Calculations on intermetallic PtAu in No. 123 with LDA (remark: doubtful: it includes the strain energy of another functional's geometry) yield an alloy formation energy referenced to the Fm$\bar{3}$m phases of platinum and gold of 95.46 meV/atom.